According to r2SCAN+rVV10, NaBa₄Bi₃O [I4/mcm] has a number of 2p electrons per oxygen atom in filled states of 5.3 and a band center ε_2p − E_VBM of occupied O states of -3.09 eV. According to r2SCAN+rVV10, La₈As₃P₄ [C2/m] has a La 5d contribution to N(E_F) in states per eV per La atom of 0.59, a La 4f contribution to N(E_F) in states per eV per La atom of 0.043, an As 4s contribution to N(E_F) in states per eV per As atom of 0.002, an As 4p contribution to N(E_F) in states per eV per As atom of 0.072 and a P 3p contribution to N(E_F) in states per eV per P atom of 0.053. At the r2SCAN level, Zr₂CoP₂ [P6₃/mmc] shows a theoretical band-gap energy of 0.0 eV. At the r2SCAN level, LaPd₂AlSn [P4/nmm] shows a La 5d contribution to N(E_F) in states per eV per La atom of 0.89, a La 4f contribution to N(E_F) in states per eV per La atom of 0.083, a Pd 4d contribution to N(E_F) in states per eV per Pd atom of 0.22, an Al 3p contribution to N(E_F) in states per eV per Al atom of 0.83, a Sn 5s contribution to N(E_F) in states per eV per Sn atom of 0.065 and a Sn 5p contribution to N(E_F) in states per eV per Sn atom of 0.36. At the r2SCAN+U+rVV10 level, CuPdBr₄ [C2/m] shows a volume per atom of 26 Å³/atom. According to r2SCAN, Cs₂LiGaF₆ [P3̄m1] has a bandgap pressure coefficient α_P of 171 meV/GPa, a theoretical band gap volume deformation potential of -4.90 eV, a theoretical dE_g^dir/d ln V of -4.96 eV and a bulk modulus −V(∂P/∂V) of 28.7 GPa. At the r2SCAN level, the Mössbauer hyperfine parameters of 119Sn in AgInGaSn [Pmm2] shows a δ(Sn) relative to CaSnO₃ or SnO₂ of 2.49 mm/s, a nuclear quadrupole splitting of Sn of -0.67 mm/s, an EFG tensor eigenvalue V_zz for Sn of 7.88 ×10²¹ V/m² and a quadrupole asymmetry parameter for tin of 0.44. At the HSE06 level, Mn₂P₅O₁₅ [P2/c] shows a theoretical band-gap energy of 0.1 eV. According to r2SCAN+rVV10 shifted to the HSE06 gap, CsTlNpSe₃ [P2₁/m] has a static index of refraction (electronic only) of 2.53, an ε_inf of 6.41, a n(589 nm) of 3.10, a static electronic birefringence of 0.228, a birefringence at 589 nm of 0.582 and a direct optical absorption onset E_onset at 1 μm⁻¹ of 1.94 eV. According to r2SCAN+rVV10, BaAg₂SbSe₄ [I222] has a volume per atom of 28 Å³/atom. At the r2SCAN level, Ta₂VFe₅B₂ [P4/mbm] shows a DOS at E_F of 0.32 per eV per atom. At the r2SCAN+rVV10 level, Y4SbAs2Se [P2/m] shows an occupied As 4s band center relative to the Fermi level of -11.27 eV, a number of 4p electrons per arsenic atom in filled states of 4.0, an occupied As 4p band center relative to the Fermi level of -3.17 eV, a number of 4p electrons per selenium atom in filled states of 4.7 and an occupied Se 4p band center relative to the Fermi level of -4.58 eV. According to r2SCAN + SOC, KScF4 [C2/m] has a VB spin splitting of 0.00 meV, a valence-band spin-splitting constant of 0.00 eV Å, a conduction-band spin splitting of 0.00 meV and a SOC-induced spin-splitting parameter α (conduction band) of 0.00 eV Å. According to r2SCAN, Nb5W4Al [P4/mmm] has a heat of formation of -0.1 eV/atom. According to r2SCAN, HfPdAgIn [F4̄3m] has an imaginary part of the interband dielectric function at 3 eV of 11 and an imaginary part of the interband dielectric function at 5 eV of 11. At the r2SCAN level, Zn₃Ga₃Sn [P6₃/mmc] shows an imaginary part of the interband dielectric function at 3 eV of 8.6 and an imaginary part of the interband dielectric function at 5 eV of 1.9. At the r2SCAN+rVV10 level, C₂₃H₃₀O₉ [P1] shows a heat of formation of -0.3 eV/atom. At the r2SCAN level, SrAu4Ge3 [P4/mmm] shows an imaginary part of the interband dielectric function at 0.5 eV of 49, an imaginary part of the interband dielectric function at 0.75 eV of 31, an imaginary part of the interband dielectric function at 1 eV of 23, an imaginary part of the interband dielectric function at 1.25 eV of 22, an imaginary part of the interband dielectric function at 1.5 eV of 20 and an imaginary part of the interband dielectric function at 2 eV of 16. According to r2SCAN+rVV10 shifted to the HSE06 gap, K₂SeBr₆ [P4/mnc] has a static index of refraction (electronic only) of 2.34, an ε_inf of 5.47, a n(589 nm) of 2.63, a static electronic birefringence of 0.031, a birefringence at 589 nm of 0.054 and a direct optical absorption onset E_onset at 1 μm⁻¹ of 2.83 eV. According to r2SCAN, Sc₂Pt₃Si₅ [Ibam] has an average interband ε₂ between 800 and 2500 nm of 29. At the r2SCAN+rVV10 level, Nb2Te3 [C2/m] shows an elastic constant C11 of 75.0 GPa, an elastic constant C12 of 47.2 GPa, an elastic constant C13 of 31.8 GPa, an elastic constant C22 of 133 GPa, an elastic constant C23 of 49.4 GPa and an elastic constant C33 of 119 GPa. According to r2SCAN, W₂CoP₃ [C2/m] has a DOS at E_F of 0.42 per eV per atom. According to r2SCAN, Mg₃RhSn [Cmcm] has an EFG tensor eigenvalue V_zz for Rh of -2.10 ×10²¹ V/m², a quadrupole asymmetry parameter for rhodium of 0.57, an EFG tensor eigenvalue V_zz for Sn of -18.9 ×10²¹ V/m² and a quadrupole asymmetry parameter for tin of 0.33. According to r2SCAN+rVV10, LaYGeSe [R3m] has a mean Bader effective charge Q_B of La of 1.58 e, a mean Bader effective charge Q_B of Y of 1.77 e, a mean Bader effective charge Q_B of Ge of -1.92 e and a mean Bader effective charge Q_B of Se of -1.42 e.